DFT results

Q: What does r²SCAN give for Ba2 O6 Sn1 Zr1 (Fm-3m)?
A: The self-trapped electron level depth is 1.89 eV, the stabilization energy due to electron self-trapping is 0.55 eV and the self-trapping energy of a metal- or metalloid-centered electron polaron is 0.55 eV.

Task: estimate the r²SCAN result for Bi3 O6 Y1 (R-3).
Answer: self-trapped electron level depth 2.11 eV, stabilization energy due to electron self-trapping 0.74 eV and depth of the self-trapped electron level on Bi 2.11 eV

Task: estimate the r²SCAN result for K2 Mo1 O4 (C2/m).
Answer: self-trapped electron level depth 2.30 eV, stabilization energy due to electron self-trapping 1.00 eV and depth of the self-trapped electron level on Mo 2.30 eV

Q: What does r²SCAN give for M'-type YTaO4?
A: The self-trapped electron level depth is 1.39 eV and the stabilization energy due to electron self-trapping is 0.49 eV.

Q: What does r²SCAN give for double perovskite Ba2ZnWO6?
A: The self-trapped electron level depth is 1.32 eV, the stabilization energy due to electron self-trapping is 0.43 eV and the self-trapping energy of a metal- or metalloid-centered electron polaron is 0.43 eV.

Task: estimate the r²SCAN+rVV10 result for Ca3WO6 (P21/c).
Answer: self-trapped electron level depth 1.41 eV, stabilization energy due to electron self-trapping 0.44 eV and self-trapping energy of a metal- or metalloid-centered electron polaron 0.44 eV

Task: estimate the r²SCAN result for Sr3MoO6 (R-3).
Answer: self-trapped electron level depth 1.41 eV, stabilization energy due to electron self-trapping 0.57 eV and depth of the self-trapped electron level on Mo 1.41 eV

Task: estimate the r²SCAN result for Br1 O4 Tb1 W1 (P-1).
Answer: self-trapped electron level depth 2.08 eV and stabilization energy due to electron self-trapping 0.77 eV